DFT results

formula & case & functional & remark & adsorption energy for molecular (undissociated) adsorption, negative if favorable [eV] \\
\hline
bare Cu(111) & bis(cyclopentadienyl)ruthenium adsorbed on a full inhibitor layer of acetylacetone (enol) (bound by Hacac → C5H7O2* + ½ H2; 2.7 per nm²), less one molecule per cell,, 1.48 nm² cell & rev-vdW-DF2//r²SCAN+rVV10 & not checked against measurements & -0.84 \\
amorphous Al$_2$O$_3$ surface with an OH density of 7.2 nm⁻² & MoO2Cl2 adsorbed on a full inhibitor layer of 1,2-ethanedithiol (bound by ethanedithiol + OH* → C2H5S2* + H2O; 2.7 per nm²), 1.11 nm² surface unit cell & rev-vdW-DF2//r²SCAN+rVV10 & not checked against measurements; includes a rearrangement of the surface; one patch of a glass that a learned potential made; the slab has a lower form & -0.90 \\
amorphous Si$_3$N$_4$ surface with 4.3 NH$_2$ nm⁻² and 4.3 NH nm⁻² & bis(acetylacetonato)dioxomolybdenum adsorbed on a full inhibitor layer of acetic acid (bound by AcOH + NH2* → C2H3O2* + NH3; 4.3 per nm²), 1.16 nm² surface unit cell & r²SCAN+rVV10 & not checked against measurements; one patch of a glass that a learned potential made; the slab has a lower form & -1.04 \\
methylated amorphous SiO2 (a model of SiOCH), with 2.8 Si-CH3 and 1.4 OH per nm² & acetylacetone (enol) adsorbed, 1.45 nm² cell & HSE06-D3(BJ)//r²SCAN+rVV10 & not checked against measurements; one patch of a glass that a learned potential made; the slab may have a lower form & -0.89 \\
bare (110) face of tungsten & tricarbonyl(cycloheptatriene)molybdenum adsorbed on a full inhibitor layer of bis(dimethylamino)dimethylsilane (bound by SiMe2(NMe2)2 → SiC4H12N* + C2H6N*; 1.3 per nm²), less one molecule per cell,, 1.48 nm² surface unit cell & optB88-vdW//r²SCAN+rVV10 & not checked against measurements; the adsorbed molecule has taken so much charge that it has all but reacted & -4.32 \\
amorphous InGaZnO4 with 6.9 OH per nm² & tricarbonyl(trimethylenemethane)ruthenium adsorbed on a full inhibitor layer of (dimethylamino)trimethylsilane (bound by SiMe3(NMe2) + H* → SiC3H9* + C2H7N; 3.4 per nm²), 1.16 nm² cell & optB88-vdW//r²SCAN+rVV10 & not checked against measurements; one patch of a glass that a learned potential made; the slab has a lower form & -0.56 \\
Cu$_2$O(100) surface bearing 5.6 bridging OH groups per nm², representing the native oxide of copper & H2O adsorbed on a full inhibitor layer of butanethiol (bound by BuSH + OH* → C4H9S* + H2O; 5.6 per nm²), 1.43 nm² surface unit cell & ωB97M-V//r²SCAN+rVV10 & r2SCAN+rVV10 missed its lab check on layers' densities and losses & -0.14 \\
amorphous HfO$_2$ surface with an OH density of 6.7 nm⁻² & tetrakis(dimethylamido)hafnium adsorbed on a full inhibitor layer of pivalic acid (bound by tBuCOOH + OH* → C5H9O2* + H2O; 3.3 per nm²), less one molecule per cell,, 1.19 nm² surface unit cell & r²SCAN+rVV10 & not checked against measurements; one patch of a glass that a learned potential made & -1.05 \\
AlN(0001), with NH2 on three in four of the top Al atoms and NH3 on the rest & dicarbonyl(cyclopentadienyl)(ethyl)ruthenium adsorbed, 1.00 nm² cell & HSE06-D3(BJ)//r²SCAN+rVV10 & not checked against measurements; the polar slab has an unscreened field & -0.65 \\
bare (110) face of molybdenum & MoCl5 adsorbed on a full inhibitor layer of trimethoxy(phenyl)silane (bound by SiPh(OMe)3 → SiC9H13O3* + ½ H2; 1.3 per nm²), 1.54 nm² surface unit cell & optB88-vdW//r²SCAN+rVV10 & not checked against measurements & -3.61 \\
bare (0001) face of ruthenium & bis(ethylcyclopentadienyl)ruthenium adsorbed on a full inhibitor layer of trimethoxy(propyl)silane (bound by Si(nPr)(OMe)3 → SiC6H15O3* + ½ H2; 1.9 per nm²), 1.57 nm² surface unit cell & rev-vdW-DF2//r²SCAN+rVV10 & not checked against measurements & -0.75 \\
amorphous MoO$_3$ with 4.1 × 10¹⁴ OH/cm² (model of Mo native oxide) & tetrakis(tert-butoxo)hafnium adsorbed, 1.46 nm² surface unit cell & ωB97M-V//r²SCAN+rVV10 & not checked against measurements; one patch of a glass that a learned potential made & -1.32 \\
bare (001) face of TiSi$_2$ in the C54 structure (Strukturbericht notation) & Hf(NO3)4 adsorbed, 1.57 nm² surface unit cell & RPBE//r²SCAN+rVV10 & not checked against measurements; a lower, reacted state exists; a structure isn't fully relaxed; includes a rearrangement of the surface; its electronic state is in doubt; the slab has a lower form & -1.36 \\
amorphous TiO$_2$ surface with an OH density of 4.1 nm⁻² & tricarbonyl(2,3-dimethylbutadiene)ruthenium adsorbed, 1.46 nm² surface unit cell & HSE06-D3(BJ)//r²SCAN+rVV10 & not checked against measurements; one patch of a glass that a learned potential made & -1.20 \\
bare TiN(100) & MoOCl4 adsorbed on a full inhibitor layer of pyridine (bound by pyridine → C5H4N* + ½ H2; 4.5 per nm²), less one molecule per cell,, 1.78 nm² cell & r²SCAN+rVV10 & not checked against measurements & -3.06 \\
amorphous Ta2O5 with 4.7 OH per nm² & tetrakis(dimethylamido)hafnium adsorbed on a full inhibitor layer of acetic acid (bound by AcOH + OH* → C2H3O2* + H2O; 3.9 per nm²), less one molecule per cell,, 1.27 nm² cell & optB88-vdW//r²SCAN+rVV10 & not checked against measurements; one patch of a glass that a learned potential made; the slab has a lower form & -1.72 \\